DFT results

1. HoPdBi [F-43m], (100)-oriented surface, top layer a half layer of Pd, then HoBi: r²SCAN E_vac − E_F 3.56 eV
2. ZrNbCo2 [P21/m], (001)-oriented surface, top layer Zr, then Co: r²SCAN E_vac − E_F 2.70 eV
3. MnSb2F12 [P-1], (010) surface, ending in half a plane of F over Sb, half a plane of F and Mn: r2SCAN+U+rVV10 scalar surface stress ½ Tr f (positive if tensile) 0.1 N/m
4. LaPd [Cmcm], (110)-oriented surface, top layer Pd, then La: r²SCAN E_surf 1.05 J/m^2